First-principles data

HSE06 on r²SCAN+rVV10 geometries run on wurtzite Al0.83Sc0.17N with Y on 4.17% of the cation sites, stress-free, one quasi-random Al38Sc8Y2N48 cell, uniform polarization reversal through the layered hexagonal structure finished: calculated band gap (at the transition state) = 3.37 eV
ωB97M-V//ωB97X-D3(BJ) run on gas-phase dissociation Ir(NMe2)2⁺ → Ir(NMe2) + NMe2⁺ (remark: not checked against measurements; a ground state's spin is unsure; the ion is taken intact, though it has a lower isomer) finished: dissociation energy at 0 K = 4.98 eV
scalar-relativistic PBE0 run on free pair of neutral vanadium and krypton atoms, state: lowest found, energy reference: free atoms (remark: not checked against measurements) finished: interaction energy (1.2 Å apart) = 56.22 eV, interaction energy (1.3 Å apart) = 38.06 eV, interaction energy (1.4 Å apart) = 26.03 eV, interaction energy (1.5 Å apart) = 17.83 eV, interaction energy (1.6 Å apart) = 12.10 eV, interaction energy (1.8 Å apart) = 5.462 eV
r2SCAN meta-GGA run on cubic ruthenium aluminide (RuAl) (Pm3̄m), N trapped at a vacancy of Ru, N coordinated by 2 Al and 3 Ru finished: shortest N-Al distance = 1.81 Å, shortest N-Ru distance = 2.05 Å, distance of N from the nearest ideal Al site (an occupied one) = 1.49 Å, distance of N from the nearest vacated Ru site = 2.1 Å
ωB97M-V//r²SCAN+rVV10 run on bare (001) surface of monoclinic HfO₂, etch step Br2(g) → Br (on 1 Hf and 1 O) + Br (on 2 Hf) (Br2 breaking its Br-Br bond), 1.06 nm² surface cell (remark: not checked against measurements; the surface is metastable, as it has a lower form) finished: adsorption energy before reaction (negative if bound) = -1.16 eV, reaction energy (from the separated reactants to the product) = -1.54 eV
HSE06 hybrid DFT run on monoclinic IGZO (InGaZnO₄) (P2/m), Mg–F defect pair (Mg(Zn)–Fᵢ), Ga and Zn ordered in rows, charge 0, spin 1/2, about C1 symmetry, nucleus: Zn with 5 O at 1.96 to 2.08 Å, 2.08 Å from the atom with the most spin (remark: a lower, rearranged state exists) finished: quadrupole coupling eQVzz/h of ⁶⁷Zn = -13.4 MHz, field-gradient asymmetry η = 0.32, net spin on the atom (in its Voronoi cell) = 0.000 electrons, net s spin on the atom (in its PAW sphere) = -0.006 electrons, net p spin on the atom (in its PAW sphere) = -0.006 electrons, net d spin on the atom (in its PAW sphere) = 0.012 electrons
binary-encounter-Bethe (BEB) theory on Hartree-Fock orbitals with an ωB97M-V threshold run on gaseous Ti(NEt2), name: (diethylamido)titanium (remark: not checked against measurements; its ionization threshold is unsure; Hartree-Fock's electronic state may differ from DFT's; a ground state's spin is unsure) finished: electron-impact ionization rate coefficient (Maxwellian electrons, kT = 2 eV) = 2.6e-15 m³/s, electron-impact ionization rate coefficient (Maxwellian electrons, kT = 3 eV) = 1e-14 m³/s, electron-impact ionization rate coefficient (Maxwellian electrons, kT = 5 eV) = 4e-14 m³/s, electron-impact ionization rate coefficient (Maxwellian electrons, kT = 10 eV) = 1.5e-13 m³/s
optB88-vdW//rev-vdW-DF2 run on the reaction CHCHCHCHCH* → CHCHCHCHC* + H* on Ru(0001) (remark: the same calculation in rev-vdW-DF2 missed its lab check) finished: activation barrier from the adsorbed reactant = 0.16 eV
B2GP-PLYP-D3(BJ)//ωB97X-D3(BJ) run on reaction WF₂(OH)(g) + e⁻ → WF₂(g) + OH⁻(g) (remark: not checked against measurements; a ground state's spin is unsure) finished: thermochemical threshold energy at 0 K = 2.58 eV
HSE06 on r²SCAN geometries run on non-crystalline In-Zn oxide of metal composition In:Zn = 5:1, In atom (bonded to 5 O; to 6 O without the defect; 2.96 Å from the defect) at an O vacancy holding one H (charge +1; as H on metal; the missing O was bonded to 4 In; nearest metals In at 2.0 Å, In at 2.2 Å, In at 2.8 Å, In at 3.0 Å and In at 3.6 Å) (remark: such values missed their lab check, which had only other elements; a learned potential made the glass; the sign means little, as η is near 1) finished: quadrupole coupling C_Q of ¹¹⁵In = 394 MHz
HSE06 hybrid DFT run on V_O–2H complex near the interface of a-HfO₂ on a-In₃GaZn₂O₈, 0.0 Å into the a-HfO₂ from interface 2 (remark: one site in one model; the passivant doesn't stay bonded at the defect) finished: net spin moment (charge state +4) = 0.00 μB
CCSD(T)//PBE0-D3(BJ) run on gas-phase reaction AlHF2 → AlHF + F (remark: not checked against measurements) finished: reaction enthalpy at 298 K = 661.7 kJ/mol